DFT results

ordered AlAs₀.₇₅P₀.₂₅ [Pm3̄m, #221] by PBE → transverse speed of sound in a polycrystal 2.896 km/s, elastic Debye temperature 367.5 K
ordered InSb₀.₇₅P₀.₂₅ [P4̄3m, #215] by PBEsol (remark: doubtful) → transverse speed of sound in a polycrystal 1.675 km/s, elastic Debye temperature 176.4 K
Co₂PdPt₃Ni₂ [Amm2, #38] by EAM (force field) → transverse speed of sound in a polycrystal 2.010 km/s, elastic Debye temperature 288.4 K
Li₂BaMgAsPO₈ [P3, #143] by MACE-MPA-0 (machine-learned potential) → transverse speed of sound in a polycrystal 3.537 km/s, elastic Debye temperature 510.1 K
YIn₂Cu₃O₆ [C2/m, #12] by SevenNet-0+D3(BJ) (machine-learned potential) → transverse speed of sound in a polycrystal 1.912 km/s, elastic Debye temperature 265.7 K
ordered TiVSi₁.₅Ge₀.₅ [Fmm2, #42] by PET-OMat-S (machine-learned potential) → transverse speed of sound in a polycrystal 3.426 km/s, elastic Debye temperature 469.0 K
ordered PdPtGe₀.₅Si₁.₅ [Pm, #6] by PET-MAD-S 1.6 (machine-learned potential) → transverse speed of sound in a polycrystal 2.570 km/s, elastic Debye temperature 345.0 K
Mg3Cd3SeS5 [P31m] by MACE-MPA-0 (machine-learned potential) → transverse speed of sound in a polycrystal 2.025 km/s, elastic Debye temperature 231.1 K
ordered TiCoSb₀.₂₅As₀.₇₅ [P4̄3m, #215] by MACE-MPA-0+D3(BJ) (machine-learned potential) → transverse speed of sound in a polycrystal 3.395 km/s, elastic Debye temperature 457.8 K
Ta₂Mo [Fmmm, #69] by PBE → transverse speed of sound in a polycrystal 2.171 km/s, elastic Debye temperature 280.7 K
MoW₂C₃ [R32, #155] by PET-MAD-S 1.6 (machine-learned potential) → transverse speed of sound in a polycrystal 3.995 km/s, elastic Debye temperature 601.4 K
Ca₆Ag₆SbAsP₄ [P6̄, #174] by PBEsol → transverse speed of sound in a polycrystal 2.782 km/s, elastic Debye temperature 337.8 K
Y₄CaCdSe₈ [F4̄3m, #216] by PET-MAD-S 1.6 (machine-learned potential) → transverse speed of sound in a polycrystal 1.780 km/s, elastic Debye temperature 192.8 K
Si4C2SnGe [I-4] by r2SCAN+D3(BJ) → transverse speed of sound in a polycrystal 4.628 km/s, elastic Debye temperature 606.8 K
Ca₂SiCO₆ [R32, #155] by PBE → transverse speed of sound in a polycrystal 3.364 km/s, elastic Debye temperature 469.5 K
AlB₃P₄ [P4̄3m, #215] by revPBE+D3 → transverse speed of sound in a polycrystal 6.182 km/s, elastic Debye temperature 844.9 K